Computed values

- VRuIrPt in Pmmm: r2SCAN meta-GGA bulk modulus B_0 314 GPa
- Ti4GaAlO2 in P-6m2: r2SCAN meta-GGA bulk modulus B_0 169 GPa
- tetragonal LaIrCuGa₂ in #129: r2SCAN meta-GGA bulk modulus B_0 107 GPa
- L12 ScIn₃: r2SCAN meta-GGA bulk modulus B_0 65 GPa
- hexagonal Hf₄ZnInC₂ in #187: r2SCAN meta-GGA bulk modulus B_0 136 GPa
- orthorhombic AgIn in #59: r2SCAN meta-GGA bulk modulus B_0 67 GPa
- LaBi3Ti3O12 in Pc: r2SCAN meta-GGA bulk modulus B_0 91 GPa
- triclinic Pb₂VO₂F₅ in #2: r2SCAN meta-GGA bulk modulus B_0 56 GPa
- orthorhombic Ca₃Zn₂Al₉ in #71: r2SCAN meta-GGA bulk modulus B_0 62 GPa
- Au4In3Sb3 in P3m1: r2SCAN meta-GGA bulk modulus B_0 78 GPa
- Ba3HfTa4O15 in Pc: r2SCAN meta-GGA bulk modulus B_0 163 GPa
- BaLa2ZnS5 in I4/mcm: r2SCAN meta-GGA bulk modulus B_0 63 GPa